[DFT-LDA] wurtzite GaN with Sc on 16.7% of the cation sites, with the dopants filling adjacent basal planes in turn, stress-free, Ga40Sc8N48 cell, uniform polarization reversal through the layered hexagonal structure (remark: the same calculation in r2SCAN+rVV10 missed its lab check; real films switch at far lower fields): intrinsic coercive field from the path's steepest slope (forward) = 37.0 MV/cm, intrinsic coercive field from the path's steepest slope (backward) = 37.0 MV/cm
[r²SCAN+rVV10] Zr-doped Pca21 HfO2, 75% of cation sites, with (010)-layered dopants occupying adjacent cation planes in sequence, stress-free, Zr24Hf8O64 cell, uniform polarization reversal through the tetragonal structure (remark: this method missed its lab check; real films switch at far lower fields): intrinsic coercive field from the path's steepest slope (forward) = 13.0 MV/cm, intrinsic coercive field from the path's steepest slope (backward) = 13.0 MV/cm
[DFT (PBEsol)] polar orthorhombic (Pca21) ZrO2 with Sc on 18.8% of the cation sites and compensating vacancies on 4.69% of the O sites, stress-free, one quasi-random Zr26Sc6O61 cell, uniform polarization reversal with oxygen crossing the cation planes, through Pbcm (remark: the same calculation in r2SCAN+rVV10 missed its lab check; a more distorted form of the stress-free polar phase is lower; real films switch at far lower fields): intrinsic coercive field from the path's steepest slope (forward) = 16.0 MV/cm, intrinsic coercive field from the path's steepest slope (backward) = 15.7 MV/cm
[r²SCAN+rVV10] wurtzite GaN with Zn on 25% of the cation sites and Si on 25% of the cation sites, stress-free, one quasi-random Ga24Zn12Si12N48 cell, uniform polarization reversal through the layered hexagonal structure (remark: this method missed its lab check; real films switch at far lower fields): intrinsic coercive field from the path's steepest slope (forward) = 45.2 MV/cm, intrinsic coercive field from the path's steepest slope (backward) = 46.3 MV/cm
[DFT (PBEsol)] vacancy-compensated Y-doped Pca2₁ Hf0.5Zr0.5O2, Y on 6.25% of cation sites and vacancies on 1.56% of O sites, (001) film at +2% biaxial strain, one quasi-random Hf15Zr15Y2O63 cell, uniform polarization reversal with the polar and spacer layers swapping roles (remark: the same calculation in r2SCAN+rVV10 missed its lab check; probably an upper bound; real films switch at far lower fields): intrinsic coercive field from the path's steepest slope (forward) = 27.3 MV/cm, intrinsic coercive field from the path's steepest slope (backward) = 28.9 MV/cm
[r²SCAN+rVV10] polar orthorhombic (Pca21) Hf0.5Zr0.5O2 with Nb on 12.5% of the cation sites and N on 6.25% of the anion sites, stress-free, one quasi-random Hf14Zr14Nb4O60N4 cell, uniform polarization reversal with the polar and spacer layers swapping roles (remark: this method missed its lab check; another path to the same state is lower; real films switch at far lower fields): intrinsic coercive field from the path's steepest slope (forward) = 14.4 MV/cm, intrinsic coercive field from the path's steepest slope (backward) = 11.4 MV/cm
[r2SCAN meta-GGA] polar orthorhombic (Pca21) Hf0.5Zr0.5O2 with Ti on 6.25% of the cation sites, (001) film at 0% biaxial strain, one quasi-random Hf15Zr15Ti2O64 cell, uniform polarization reversal through the tetragonal structure (remark: the same calculation in r2SCAN+rVV10 missed its lab check; real films switch at far lower fields): intrinsic coercive field from the path's steepest slope (forward) = 10.1 MV/cm, intrinsic coercive field from the path's steepest slope (backward) = 14.3 MV/cm
[DFT (PBEsol)] polar orthorhombic HfO2 (space group Pca2_1) with 12.5% of the cations replaced by In and 12.5% by Ta, stress-free, one quasi-random Hf24In4Ta4O64 cell, uniform polarization reversal through the tetragonal structure (remark: the same calculation in r2SCAN+rVV10 missed its lab check; the tetragonal structure is no minimum here, so the path may pass by others; real films switch at far lower fields): intrinsic coercive field from the path's steepest slope (forward) = 14.8 MV/cm, intrinsic coercive field from the path's steepest slope (backward) = 14.7 MV/cm